First-principles data

With PBEsol on rescaled r2SCAN geometries, we obtain for oxygen trapped by the nickel vacancy in trinickel aluminide [Pm-3m] (O next to 4 Ni, including the vacancy's formation, O taken from O2 gas, removed Ni referred to the pure element) (remark: not checked against measurements; run without spin, though r2SCAN would give the crystal moments) a heat of solution without zero-point correction of -0.01 eV and a dissolution energy with r2SCAN zero-point correction of 0.01 eV. Calculations on the gas-phase reaction GeH3(hmds) → GeH2 + SiMe3(NHSiMe3) (hmds: bis(trimethylsilyl)amido) with transition-state theory on ωB97M-V//PBE0-D3(BJ) (remark: not checked against measurements) yield a log10 k_uni (s⁻¹) in the high-pressure limit at 200 °C of -12.3, a log10 k_uni (s⁻¹) in the high-pressure limit at 300 °C of -7.8 and a log10 k_uni (s⁻¹) in the high-pressure limit at 400 °C of -4.7. With HSE06-D3//r2SCAN+rVV10, we obtain for Hf(OtBu)4 adsorbed on amorphous Si3N4 with 4.3 NH2 and 4.3 NH per nm² (coverage 0.43 per nm², intact) (remark: not checked against measurements; one small patch, and a learned potential made the glass; the surface is metastable, as it has a lower form) an adsorption energy (negative if bound) of -1.25 eV. Calculations on a Hf vacancy (V_Hf) in hafnium silicate [I41/amd] (charge -1, spin 1/2, about C1 symmetry, nucleus: Si with 4 O at 1.63 Å, 3.45 Å from the atom with the most spin) with DD-PBE0 on HSE06 geometries (remark: this charge is never the stable one; the isotropic part lacks core polarization) yield an isotropic ²⁹Si hyperfine parameter A_iso of 1.07 MHz and an anisotropic ²⁹Si hyperfine constant b (A∥ = a + 2b) of -0.38 MHz. With CCSD(T)//ωB97X-D3(BJ), we obtain for the H-loss channel forming HCOF⁻ in DEA to gaseous CH2FO (parent molecule: fluoromethoxy radical) (remark: not checked against measurements) a minimum energy thermochemically required for the reaction at 0 K of 1.03 eV. Calculations on O atoms randomly occupying interstitial sites in tantalum disilicide [P6222] (5.8 per 100 lattice sites) with DFT-PBEsol (remark: the interstitials may not be on their most stable site) yield a g(EF), electronic density of states per atom at the Fermi level of 0.33 states/(eV atom). Calculations on slip by 1/3[-12-10] on the (10-10) plane in indium nitride [P63mc] (between atomic planes 2.05 Å apart, with 10×10²⁰ free electrons per cm³) with DFT (r2SCAN) (remark: not checked against measurements) yield an unstable stacking-fault energy, relaxed only along the normal of 1471 mJ/m², a normalised shear displacement at the peak of the γ-line, out-of-plane relaxation only of 0.5 and an ideal shear strength (atoms relaxed only normal to the slip plane) of 13.61 GPa. With transition-state theory on rev-vdW-DF2//r2SCAN+rVV10, we obtain for the reaction [C5H7O2]* + Mo(CO)6 → [C5H7O2]Mo(CO)5* + CO at a full inhibitor layer of acetylacetone (enol) (bound by Hacac → C5H7O2* + ½ H2; 3.3 per nm²) on bare Mo(110) (1.54 nm² cell, gas at 10 Pa) (remark: not checked against measurements; an unconfirmed saddle; with estimated vibrations) a log10 of the net rate per site in s⁻¹ at 150 °C, ignoring competing reactions of -25.3, a log10 of the net rate per site in s⁻¹ at 250 °C, ignoring competing reactions of -21.2 and a log10 of the net rate per site in s⁻¹ at 350 °C, ignoring competing reactions of -18.3. Calculations on the reaction O-H* + MoOCl4 → O-MoOCl3* + HCl on a-Al2O3 (7.2 OH/nm²) (1.11 nm² cell) with rev-vdW-DF2//r2SCAN+rVV10 (remark: r2SCAN+rVV10 missed its lab check on barriers; includes a surface proton's move; one patch of a glass that a learned potential made; other bonds change too; the slab has a lower form) yield an activation barrier from the adsorbed state of 0.32 eV. With r2SCAN+rVV10, we obtain for acetylacetone (enol) adsorbed on hydroxylated anatase TiO2(001), with 4.7 terminal OH per nm² (coverage 0.78 per nm², intact) (remark: not checked against measurements; the real surface's reconstruction is left out) an adsorption energy (negative if bound) of -1.05 eV. Calculations on N occupying the oxygen site in a-In2O3 (charge +1, as N bonded to an O, with O bonded to In at 2.19 Å, In at 2.26 Å, In at 2.47 Å, and N bonded to In at 2.15 Å, In at 2.17 Å, In at 2.24 Å) with DFT (r2SCAN) (remark: a learned potential made the glass) yield an O–N bond length of 1.516 Å, a highest harmonic LVM wavenumber of the defect in a rigid host of 775 cm^-1, a Bader charge on that O atom of -0.89 e and a Bader charge on that N atom of -0.88 e. With r2SCAN+rVV10, we obtain for the GeH4/NiAl(110) adsorption system with a bare substrate (coverage 1.08 per nm², intact) (remark: at best metastable, as a reacted form is lower in r2SCAN+rVV10) a net atoms-in-molecules (Bader) charge on the adsorbate of -0.03 e and a change in surface work function due to the adsorbate of -0.12 eV. With r2SCAN-D4//ωB97X-D3(BJ), we obtain for gaseous SrO (name: strontium monoxide) (remark: not checked against measurements) a vertical ionisation energy (VIE) of 6.53 eV, an IE_ad of 6.46 eV, a vertical electron affinity EA_v of 0.66 eV, an AEA of 0.70 eV and a first VDE of the corresponding monoanion of 0.74 eV. Calculations on the surface dissociation step CH3C(CH)CH2* + * → CH3C(CH)CH* + H* on Al/Ir-terminated IrAl(110) with optB88-vdW//rev-vdW-DF2 (remark: the same calculation in rev-vdW-DF2 missed its lab check) yield a barrier height from the adsorbed reactant to the transition state of 0.52 eV. With ωB97X-D3(BJ), we obtain for gaseous Si(CH2SiMe3)Cl3⁺ (doublet, cation of: trichloro(trimethylsilylmethyl)silane) a largest Cl-Si-Cl angle (at the central atom) of 112 degrees. Calculations on HfCl4 adsorbed on a full inhibitor layer of acetic acid (bound by AcOH + OH* → C2H3O2* + H2O; 3.4 per nm²), less one molecule per cell, on native oxide of tungsten, modeled as amorphous WO3 with 4.1 OH per nm² (1.46 nm² cell, gas at 10 Pa) with transition-state theory on rev-vdW-DF2//r2SCAN+rVV10 (remark: not checked against measurements; a structure isn't fully relaxed; one patch of a glass that a learned potential made; with estimated vibrations) yield a lg θeq for molecular adsorption at 250 °C, with no reactions considered of -2.2. Calculations on the reaction chain-C6* → 2 CCC* on Al/Rh-terminated RhAl(110) (chain-C6: a chain of bare carbon atoms) with harmonic transition-state theory on optB88-vdW//rev-vdW-DF2 (remark: the same calculation in rev-vdW-DF2 missed its lab check on barriers; a much lower path may exist) yield a decadic logarithm of the forward rate coefficient in s⁻¹ at 200 °C of -11.8, a decadic logarithm of the forward rate coefficient in s⁻¹ at 300 °C of -7.7, a decadic logarithm of the forward rate coefficient in s⁻¹ at 400 °C of -4.8 and a log10 of the reverse rate constant in s⁻¹ at 300 °C, per site at unit coverages of 7.9. Calculations on the 180° ferroelectric domain wall on (110) in tetragonal KNbO3 (at -1% biaxial strain across the polar axis) with DFT (r2SCAN) (remark: the same calculation in r2SCAN+rVV10 missed its lab check) yield a wall width 2ξ of a tanh profile of 3.0 Å. Calculations on the gas-phase dissociative electron attachment e⁻ + CHF2CN → CHFCN⁻ + F (parent molecule: difluoroacetonitrile) with CCSD(T)//ωB97X-D3(BJ) (remark: not checked against measurements) yield a minimum energy thermochemically required for the reaction at 0 K of 3.02 eV. Calculations on SiCl2OCH(CH3)2 adsorbed on Ti5Si3(0001) exposing both Si and Ti atoms with rev-vdW-DF2 (remark: the program warned about an electronic state) yield an intra-adsorbate Si–Cl bond length of 2.14 Å. Calculations on an O atom (neighbours Ga at 1.84 Å (which has 3 O), In at 2.17 Å (6 O), Zn at 2.19 Å (5 O), In at 2.34 Å (6 O); 3.02 Å from the defect) at an O vacancy (charge +1; the missing O was bonded to 2 Ga and 1 Zn; nearest metals Ga at 1.7 Å, Zn at 2.0 Å, Ga at 2.3 Å, Zn at 3.0 Å and In at 3.1 Å) in amorphous In-Ga-Zn oxide (In:Ga:Zn = 2:1:2) with DFT (r2SCAN) (remark: a learned potential made the glass; it may ionize in a larger cell; this form is never the stable one in HSE06) yield a site-projected s spin magnetisation (PAW sphere) of 0.006 electrons and a p component of the local spin magnetization in the PAW sphere of 0.052 electrons. Calculations on the vacancy–Li complex (V_Si–Li_i) in c-silicon (charge +1, spin 1, about Cs symmetry, nucleus: Si with 4 Si at 2.36 to 2.38 Å, 6.86 Å from the atom with the most spin) with DD-PBE0 on HSE06 geometries (remark: the isotropic part lacks core polarization) yield an isotropic ²⁹Si hyperfine parameter A_iso of -8.82 MHz and an anisotropic ²⁹Si hyperfine constant b (A∥ = a + 2b) of -2.32 MHz. With r2SCAN+SOC, we obtain for LaIr3B2 [P6/mmm] (r2SCAN structure) an a-axis ρ₀λ figure of merit in the constant-mean-free-path approximation of 25.8 ×10⁻¹⁶ Ω m², a c-axis ρ₀λ figure of merit in the constant-mean-free-path approximation of 11.4 ×10⁻¹⁶ Ω m² and a resistivity scaling figure of merit ρλ (constant-λ approximation, from orientation-averaged σ) of 18.2 ×10⁻¹⁶ Ω m². Calculations on V_O defect in amorphous InGaZnO4 (mean over sites, Fermi level at the conduction band minimum, against ½O2) with DD-PBE0 (remark: a learned potential made the glass; not checked against measurements) yield a formation energy in charge state +2 of 4.10 eV. Calculations on vacant O site near the boundary between non-crystalline HfO2 and non-crystalline InGaZn4O7 (2.7 Å into the amorphous InGaZn4O7 from interface 1, total charge +1, reaction: H in the O vacancy → the vacancy + H on a nearby anion) with HISS (remark: one path at one site in one model; the reactants have a lower arrangement; not checked against measurements) yield a forward energy barrier of 1.46 eV and a total-energy change from initial to final state of 0.32 eV. Calculations on the elementary step cyclo[CH2CH2CH2CH2CH]* → cyclo[CH2CH2CH2CHCH]* + H* over Si-terminated MoSi2(112) (tetragonal phase) with rev-vdW-DF2 (remark: this method missed its lab check; the barrier may be too low, as DFT didn't follow the whole path) yield a barrier height from the adsorbed reactant to the transition state of 1.63 eV. Calculations on C at the asymmetric 52.2° grain boundary (3 -4 0)/(2 -11 10) (Σ75) in fcc Ir (lowest arrangement found, 5.41 solute atoms per nm²) with DFT-PBEsol (remark: not checked against measurements; the solute changed the boundary's structure) yield an average segregation energy per solute atom (reference: most stable site in bulk Ir, negative if bound) of -1.69 eV. Calculations on an O vacancy holding two H (charge +1; as two H on metals; the missing O was bonded to 4 Zn; nearest metals Zn at 1.7 Å, Zn at 2.0 Å, Zn at 2.5 Å, Zn at 3.2 Å and Zn at 3.5 Å) in amorphous In-Zn oxide (In:Zn = 1:3) with HSE06 on r2SCAN geometries (remark: not checked against measurements; a learned potential made the glass; the structure isn't a minimum in HSE06; this form is never the stable one in HSE06) yield an rms width of the whole ESR spectrum from In, Ga and H hyperfine coupling of 9.9 mT, an rms width of the whole ESR spectrum from In, Ga and H hyperfine coupling with the dominant nucleus omitted of 3.5 mT and a normalized participation ratio of the spin density (~150-atom cell) of 0.045. With DFT-PBEsol, we obtain for polar orthorhombic (Pca21) Hf0.5Zr0.5O2 with Gd on 12.5% of the cation sites and compensating vacancies on 3.12% of the O sites ((111) film at -2% biaxial strain, one quasi-random Hf14Zr14Gd4O62 cell) (remark: not checked against measurements; 4f levels left out) a calculated bandgap energy (counting any defect levels) of 3.75 eV. Calculations on the gas-phase ion-pair formation e⁻ + TiH(NHMe)3 → Ti(NHMe)3⁺ + H⁻ + e⁻ with r2SCAN-D4//ωB97X-D3(BJ) (remark: not checked against measurements) yield a minimum energy thermochemically required for the reaction at 0 K of 7.76 eV. Calculations on antisite Si on the C sublattice (Si_C) in 4H-silicon carbide (4H polytype, charge +1, spin 1/2, on the quasi-cubic site of C, about C1 symmetry, nucleus: Si with 3 C at 1.85 to 1.88 Å and 1 Si at 2.20 Å, 2.2 Å from the atom with the most spin) with hybrid DFT (HSE06) (remark: the isotropic part lacks core polarization) yield an isotropic ²⁹Si hyperfine parameter A_iso of 0.53 MHz and an anisotropic ²⁹Si hyperfine constant b (A∥ = a + 2b) of -14.7 MHz. Calculations on Rh on Ru's site in amorphous Ru50Ti50 (mean over sites) with DFT (r2SCAN) (remark: not checked against measurements; a learned potential made the glass; sites were chosen for an easy hop of the host's atom) yield a solute–vacancy binding energy for an adjacent Ru vacancy (positive = attraction) of 0.06 eV and an Em into a neighbouring V_Ru of 0.54 eV.